According to r²SCAN, LaP2 [Cc] has a shear modulus of 43 GPa and a Young's modulus of 106 GPa. At the r2SCAN+U+rVV10 level, hexagonal GST-124 [R-3m, #166] shows a density of 6.33 g/cm³ and an energy above competing phases of 8 meV/atom. In the lab, it shows a density of 6.467 g/cm³ (stable, layered, calculated from lattice parameters). According to r²SCAN, Zn3Ni13 [I4/mmm, #139] has an energy of formation of -0.08 eV per atom. At the r²SCAN level, Ce4Sb3 [I-43d, #220] shows a calculated band gap of 0.00 eV. Measurements on it find a band gap of 0 eV (Th3P4 type, a metal, no gap). At the r²SCAN level, TcBa3O6 [C2/m, #12] shows a volume of 16.8 Å³ per atom. At the r²SCAN level, VCa11Sr4O16 [I4/mmm, #139] (remark: the magnetic order is undecided) shows a net moment of 0.09 μB per atom. According to an optimally tuned hybrid with spin-orbit coupling, rutile SnO2 [P42/mnm] has a calculated band gap of 3.65 eV. In experiments on it, the band gap is 3.5 eV (n-type electrode). At the r2SCAN, over all directions level, Sr16Ge16O47S [I4/mmm, #139] shows a mean electron mass of 0.18 electron masses.